Computed values

Formula & Space group & System & Functional & Remark & Result \\
\hline
Se2Sn & Fdd2, orthorhombic & - & LDA & - & hole mass (harmonic mean over directions) 0.285 m_e \\
Bi2SeTe2 & R-3m, rhombohedral & free-standing 2D crystal, 2 ML & PBE+D3(BJ) & - & hole mass (harmonic mean over directions) 0.255 m_e \\
Ba3BiNa3P2 & P-6, hexagonal & - & LDA & - & hole mass (harmonic mean over directions) 0.202 m_e; highest zone-centre vibration of the computed cell 188.8 cm⁻¹ \\
AlGa6InN8 & Cm, monoclinic & - & LDA & - & hole mass (harmonic mean over directions) 0.515 m_e \\
Bi3SbSe2Te4 & Cm, monoclinic & - & PBE+D3(BJ) & doubtful: the gap is so narrow that the bands may be inverted & hole mass (harmonic mean over directions) 0.079 m_e \\
SSeW & Cm, monoclinic & free-standing 2D crystal, 1 layer thick & r²SCAN+D3(BJ) & - & hole mass (harmonic mean over directions) 0.409 m_e \\
α-Bi2Se3 & - & free-standing 2D crystal, 3 ML & PBE+D3(BJ) & doubtful & hole mass (harmonic mean over directions) 1.938 m_e \\
SeTe5 & P2, monoclinic & - & GGA-PBE & doubtful: the gap is so narrow that the bands may be inverted & hole mass (harmonic mean over directions) 0.155 m_e \\
V3NbO10 & Amm2 & - & RPBE & doubtful & hole mass (harmonic mean over directions) 1.999 m_e \\
In3AlP4 & Amm2 & - & GGA-PBEsol & - & hole mass (harmonic mean over directions) 0.191 m_e \\
RbAuCl3 & C2/m & - & revTPSS & - & hole mass (harmonic mean over directions) 0.569 m_e \\
MgN6Si3Zn2 & P31m, trigonal & - & WC & doubtful & hole mass (harmonic mean over directions) 0.743 m_e \\
O6Pb2SnTi & Fm-3m, cubic & - & MS2 & - & hole mass (harmonic mean over directions) 0.521 m_e; highest zone-centre vibration of the computed cell 828.0 cm⁻¹ \\
B4P3N & P-43m & - & GGA-PBEsol & - & hole mass (harmonic mean over directions) 0.266 m_e; shear modulus (Hill average) 184.8 GPa; Young's modulus (Hill average) 421.7 GPa; highest zone-centre vibration of the computed cell 868.3 cm⁻¹; energy of mixing from BN and BP in the F-43m structure 342.1 meV/atom \\
Pb2SnGeS4 & Pm & - & optB88-vdW & - & hole mass (harmonic mean over directions) 0.573 m_e \\
Ge2S5Se3Sn2 & - & free-standing 2D crystal & PW91 & - & hole mass (harmonic mean over directions) 0.366 m_e \\
BiSbSe2Te & R3m, rhombohedral & free-standing 2D crystal, 1 layer thick & r²SCAN+rVV10 & - & hole mass (harmonic mean over directions) 0.480 m_e \\
WMoTe4 & Cm & - & r²SCAN+rVV10 & - & hole mass (harmonic mean over directions) 1.366 m_e \\
AlGaN4Zn3 & Cc, monoclinic & - & SCAN & - & hole mass (harmonic mean over directions) 1.091 m_e \\
Zn4TeSe3 & P-43m & - & GGA-PBEsol & - & hole mass (harmonic mean over directions) 0.196 m_e; shear modulus (Hill average) 27.52 GPa; Young's modulus (Hill average) 71.74 GPa; highest zone-centre vibration of the computed cell 205.2 cm⁻¹; energy of mixing from ZnTe and ZnSe in the F-43m structure 17.73 meV/atom; Poisson's ratio (Hill average) 0.303 \\
AsGa6In2P6Sb & P1, triclinic & - & PBEsol+D3(BJ) & - & hole mass (harmonic mean over directions) 0.130 m_e \\
NaCl-type MgSe & - & - & r²SCAN & - & hole mass (harmonic mean over directions) 0.401 m_e; shear modulus (Hill average) 47.03 GPa; Young's modulus (Hill average) 114.4 GPa; elastic constant C11 126.2 GPa; elastic constant C12 37.66 GPa; elastic constant C44 48.94 GPa \\
Ag2ClCuS3Te & Cm, monoclinic & - & AM05 & - & hole mass (harmonic mean over directions) 0.897 m_e; energy of mixing from Cu3TeS3Cl and Ag3TeS3Cl in the R3m structure -2.123 meV/atom \\
HfO8Si2Sn & I-4m2, tetragonal & - & GGA-PBE & - & hole mass (harmonic mean over directions) 2.281 m_e; highest zone-centre vibration of the computed cell 954.7 cm⁻¹ \\
CO2Ti2 & I-4m2, tetragonal & free-standing 2D crystal, 1 layer thick & PBE+D3(BJ) & - & hole mass (harmonic mean over directions) 5.046 m_e \\
Cd4HgSe4Te & Cm, monoclinic & - & r²SCAN & - & hole mass (harmonic mean over directions) 0.174 m_e; energy of mixing from Cd4HgTe5 and Cd4HgSe5 in the Imm2 structure 11.90 meV/atom \\
3R-MoS2 & R3m & sheet, 1 layer & non-SCC DFTB+LJ (tight binding) & - & hole mass (harmonic mean over directions) 0.901 m_e \\
Cs2Se2Te & Cmc2_1, orthorhombic & - & revTPSS & - & hole mass (harmonic mean over directions) 1.713 m_e \\
Br2ClCsPb & P4/mmm, tetragonal & - & GGA-PBE & - & hole mass (harmonic mean over directions) 0.195 m_e; shear modulus (Hill average) 8.40 GPa; Young's modulus (Hill average) 22.05 GPa; highest zone-centre vibration of the computed cell 98.96 cm⁻¹; Poisson's ratio (Hill average) 0.313; longitudinal speed of sound in a polycrystal 2.683 km/s \\
AlInN4Sc2 & C2/m, monoclinic & - & GGA-PBEsol & - & hole mass (harmonic mean over directions) 0.644 m_e \\
Hf4Se10Zr & C2/m, monoclinic & free-standing 2D crystal, 1 layer thick & LDA & - & hole mass (harmonic mean over directions) 0.153 m_e \\
AlGa3In2P6 & C2, monoclinic & - & LDA & - & hole mass (harmonic mean over directions) 0.204 m_e \\